Task: estimate the Boltzmann transport at a constant relaxation time (r2SCAN's bands fitted to HSE06's, with spin-orbit coupling) result for MoTe₂ [R3m, no. 160] (temperature: 900, bands: hse06).
Answer: Seebeck coefficient without doping at 900 K -272 μV/K